Simulation summary

At the HSE06 on r2SCAN geometries level, a Ga atom (bonded to 4 O; 3.19 Å from the defect) at an O vacancy (charge 0; the missing O was bonded to 1 In, 1 Ga and 1 Zn; nearest metals Ga at 1.8 Å, In at 2.1 Å, Zn at 2.4 Å, Ga at 2.8 Å and Ga at 3.2 Å) in amorphous-phase InGaZnO₄ (remark: such values missed their lab check; a learned potential made the glass; it may ionize in a larger cell) shows a quadrupole coupling C_Q of ⁷¹Ga of -19.5 MHz.